Computed values

When La2Au4ZnGe3 (#115) is calculated with r2SCAN, the maximum ρλ over the transport axes is 27.7 ×10⁻¹⁶ Ω m². We ran r²SCAN+rVV10 on K2NpZr2S6 (C2/m) and found that its maximum ρλ over the transport axes is 310 ×10⁻¹⁶ Ω m². When Y2Al (Pnma) is calculated with r2SCAN, the maximum ρλ over the transport axes is 31.9 ×10⁻¹⁶ Ω m². When MgPd8Pt2 (#12) is calculated with r2SCAN, the maximum ρλ over the transport axes is 11.5 ×10⁻¹⁶ Ω m² and the transport spin polarization is 12 %. When Ca3Mg7Au4 (#12) is calculated with r2SCAN, the maximum ρλ over the transport axes is 25.2 ×10⁻¹⁶ Ω m². When Sc8Se3S4 (#12) is calculated with r2SCAN, the maximum ρλ over the transport axes is 32.7 ×10⁻¹⁶ Ω m². When MoNi2Pd (#123) is calculated with r2SCAN, the maximum ρλ over the transport axes is 9.32 ×10⁻¹⁶ Ω m². When MgAl2 (#194) is calculated with r2SCAN, the maximum ρλ over the transport axes is 11.1 ×10⁻¹⁶ Ω m². When Cr2MnRh6 (#12) is calculated with r2SCAN, the maximum ρλ over the transport axes is 21.1 ×10⁻¹⁶ Ω m². When Au2Zn (#194) is calculated with r2SCAN, the maximum ρλ over the transport axes is 9.81 ×10⁻¹⁶ Ω m². When Ca8MgPt2 (C2/m) is calculated with r2SCAN, the maximum ρλ over the transport axes is 28.1 ×10⁻¹⁶ Ω m². We ran r2SCAN on Cu3Rh3S8 (R-3m) and found that its maximum ρλ over the transport axes is 47.2 ×10⁻¹⁶ Ω m².